crystal	space group	case	functional	remark	surface energy [J/m2]	experiment
SrPtAs	P63/mmc	(11-20) surface, 8.6 Å film	PBE	-	0.9	-
tetragonal scheelite BiVO4	I41/a	(001) surface, 11.8 Å film	PET-MAD-S 1.6 (machine-learned potential)	-	0.4	-
beta-Li2SO4	P21/c	(001) surface, 7.9 Å film	LDA	doubtful: it includes the strain energy of another functional's geometry	0.3	-
orthorhombic CdAs(010) slab	Pbca	3.9-Å-thick slab	PBE+D3	doubtful: it includes the strain energy of another functional's geometry	0.6	-
monoclinic GeSi2N4(010) slab	P21/m	5.9-Å-thick slab	PBE+D3(BJ)	doubtful: it includes the strain energy of another functional's geometry	2.6	-
tetragonal Co2ThAs2(100) slab	P4/nmm	6.2-Å-thick slab	r²SCAN	doubtful: it includes the strain energy of another functional's geometry	1.4	-
orthorhombic NbTi2CN2(001) slab	Immm	4.6-Å-thick slab	SevenNet-0 (machine-learned potential)	-	2.5	-
hexagonal chromium disilicide(0001) slab	-	6.4-Å-thick slab	SevenNet-0 (machine-learned potential)	-	1.7	-
orthorhombic BiMg2(010) slab	Amm2	5.3-Å-thick slab	r²SCAN	doubtful: it includes the strain energy of another functional's geometry	0.5	-
PtCu4	R-3m	(10-11) surface, 9.0 Å film	LDA	-	2.1	-
rock-salt ZnO	Fm-3m	(110) surface, 7.7 Å film	LDA	doubtful: it includes the strain energy of another functional's geometry	1.9	-
cubic zinc telluride(110) slab	-	8.7-Å-thick slab	PET-OMat-S (machine-learned potential)	-	0.2	surface energy = 0.56 J/m² ((110) face, fracture energy, fracture experiments)
RbCuTe	P4/nmm	(100) surface, 11.8 Å film	MACE-MPA-0+D3(BJ) (machine-learned potential)	-	0.4	-
hexagonal palladium(II) selenide (PdSe)	P63/mmc	(11-20) facet, 3.8-Å-thick slab	r²SCAN	-	0.4	-
orthorhombic Cu2Co3(001) slab	Immm	12.6-Å-thick slab	r²SCAN	doubtful: it includes the strain energy of another functional's geometry	1.9	-
akimotoite (MgSiO3)	R-3	(10-11) surface, 15.6 Å film	PET-MAD-S 1.6+D3(BJ) (machine-learned potential)	-	2.2	-
monoclinic Cr3Se4(110) slab	-	3.5-Å-thick slab	RPBE	doubtful: it includes the strain energy of another functional's geometry	0.3	-
orthorhombic Ti2CSi(100) slab	Imm2	4.4-Å-thick slab	PBEsol	-	2.3	-
zinc blende gallium bismuthide(110) slab	F-43m	9.0-Å-thick slab	PBEsol	-	0.4	-
InGa2AsSb2	P3m1	(11-20) surface, 8.6 Å film	PBE+D3(BJ)	doubtful: it includes the strain energy of another functional's geometry	0.6	-
ZrPtGe2	Pmn21	(100) surface, 8.2 Å film	PBE	-	1.1	-
Ba2P	R-3m	(10-11) surface, 7.8 Å film	MS2	doubtful: it includes the strain energy of another functional's geometry	0.4	-
monoclinic ordered Sn0.5Ge0.5S0.5Te0.5(010) slab	Cm	4.2-Å-thick slab	WC	doubtful: it includes the strain energy of another functional's geometry	0.3	-
orthorhombic ordered Mg0.25Zn0.75O(010) slab	Amm2	11.9-Å-thick slab	PBE+D3	doubtful: it includes the strain energy of another functional's geometry	2.8	-
trigonal Mg2BaP2(11-20) slab	P-3m1	13.2-Å-thick slab	PBE	-	0.7	-
monoclinic barium pernitride (BaN2)	C2/c	(010) facet, 4.4-Å-thick slab	MACE-MPA-0 (machine-learned potential)	-	0.4	-
cubic diiridium phosphide (Ir2P)	Fm-3m	(111) facet, 19.4-Å-thick slab	LDA	doubtful: it includes the strain energy of another functional's geometry	2.3	-
tetragonal Al5V2(100) slab	P4/mbm	4.5-Å-thick slab	PBEsol	-	2.1	-
tetragonal GaIn2As3(100) slab	I-4m2	6.2-Å-thick slab	PBEsol+D3	doubtful: it includes the strain energy of another functional's geometry	0.8	-
trigonal GaCuSSe(11-20) slab	P3m1	5.9-Å-thick slab	PET-OMat-S (machine-learned potential)	-	0.2	-
orthorhombic nickel monophosphide (NiP)	Pbca	(010) facet, 3.4-Å-thick slab	WC	doubtful: it includes the strain energy of another functional's geometry	1.0	-
orthorhombic ordered Hf0.5Ti0.5N(001) slab	Pmmn	10.5-Å-thick slab	MACE-MPA-0 (machine-learned potential)	-	2.3	-